| Crystal | Space group | Case | Method | Remark | Result |
|---|---|---|---|---|---|
| CaAg | Cmcm | (100) surface, 6.1 Å film | DFT-PBEsol | - | surface energy 0.8 J/m² |
| β-tin nitride(0001) slab | - | film thickness 6.9 Å | DFT-PBE | doubtful: it includes the strain energy of another functional's geometry | surface energy 1.3 J/m² |
| IrCoSi2 | P21 | (100) surface, 13.7 Å film | PW91 | doubtful: it includes the strain energy of another functional's geometry | surface energy 2.3 J/m² |
| copper indium telluride (CuInTe2) | P-4m2, No. 115 | sheet, thickness of 3 layers | PBEsol+D3(BJ) | - | electron affinity (EA) 4.0 eV |